amorphous InGaZnO4 of low density (4.75 g/cm³), O atom (bonded to 2 In and 1 Ga; 2.79 Å from the defect) at interstitial H (charge -1; as H on metal; nearest metals In at 1.8 Å, Ga at 3.0 Å, Ga at 3.0 Å, In at 3.0 Å and Zn at 3.1 Å)
functional: LAK on r²SCAN geometries
remark: such values missed their lab check; a learned potential made the glass; usually not the lowest form at this charge
quadrupole coupling C_Q of ¹⁷O: -2.99 MHz